Computed values

With BEEF-vdW, we obtain for the (110) cubic F₆K₂NaZn surface (space group Fm3̄m) (8.8 Å film) a WF of 7.9 eV.

Calculations on tetragonal ordered Hg₀.₅Zn₀.₅S (space group P4̄m2) with DD-RSH-CAM yield a calculated largest energy gap near the Fermi level of 1.871 eV and a calculated occupied-unoccupied gap of 1.871 eV.

With r2SCAN, we obtain for the (010) surface of Na2TiNi2S4 (space group C2/m) (7.0 Å film) an average DOS within approximately ±0.2 eV of the Fermi level of 0.700 states/eV per atom.

With MACE-MPA-0 (machine-learned potential), we obtain for substitutional Ta on the Al site (TaAl) (6-fold site) in trigonal Al₃Pt₂ (space group P3̄m1) (1 in 18) a substitutional energy of 2.0 eV.

Calculations on the (110) orthorhombic S₄SnV surface (space group Imma) (4.9 Å film) with HSE06 yield a largest single-site spin moment (m_max) of 0.969 μB.

Calculations on a neutral O vacancy (site 3 of 3) in Ba2LaRuO6 (space group P-1) (30-atom cell) with r2SCAN (remark: not the ground state) yield a calculated occupied-unoccupied gap of 0.000 eV.

Calculations on monoclinic BiIrSb (space group P2₁/c) with PBEsol yield a cell volume per atom of 23 Å³/atom.

Calculations on the (111) cubic OSc₆Sn₂ surface (space group Fm3̄m) (5.1 Å film) with LDA yield an average DOS within approximately ±0.2 eV of the Fermi level of 1.441 states/eV per atom.

Calculations on a (100) surface slab of Ag₅Pt₂ (about 9 Å thick ({310} on the underlying cubic axes)) with r2SCAN (remark: doubtful) yield an average DOS within approximately ±0.2 eV of the Fermi level of 0.268 states/eV per atom.

With BEEF-vdW, we obtain for monoclinic Mn₅NbNi₂Ta₄ (space group C2/m) an average DOS within approximately ±0.4 eV of the Fermi level of 1.078 states/eV per atom.

With HSE06, we obtain for a neutral Ag-on-Pd antisite (AgPd) in cubic Ag₄PdSr (space group F4̄3m) (24-atom cell) an average DOS within approximately ±0.4 eV of the Fermi level of 0.244 states/eV per atom.

With TASK, we obtain for Tl substituting for In in BiInO3 (space group Pnma) (1 in 8) a calculated largest energy gap near the Fermi level of 3.040 eV and a calculated occupied-unoccupied gap of 3.040 eV.

With vdW-DF2, we obtain for a neutral N-on-C antisite (NC) in trigonal Au₃C₆KN₆Ni (space group P312) (34-atom cell) a total spin moment ms of the cell of 3.004 μB and a largest single-site spin moment (m_max) of 1.588 μB.

With optB86b-vdW, we obtain for a two-dimensional (2D) nanosheet of rhombohedral cadmium bromide (space group R3̄m) (3 layers) an electron affinity of 4.4 eV.

Calculations on orthorhombic Nb₂PtZr (space group Ama2) with HSE06 (remark: doubtful: it includes the strain energy of another functional's geometry) yield a formation energy per atom of -0.6 eV atom⁻¹.

Calculations on Ga4BAs5 (space group R3m) with HSE12s yield a calculated largest energy gap near the Fermi level of 0.637 eV and a calculated occupied-unoccupied gap of 0.637 eV.